Computed values

initially clean Al(111) with 7.3 O atoms added per nm², recoil ejection of O from the surface, outermost surface O, 3-fold coordinated to Al, kicked straight out along the normal, lateral cell area 0.83 nm², 0 K by r2SCAN → pre-kick mean O-Al bond length to the surface 1.81 Å, q_Bader of the kicked O (before the kick) -1.73 e, average QTAIM charge of the Al atoms directly bonded to it before the impulse 1.52 e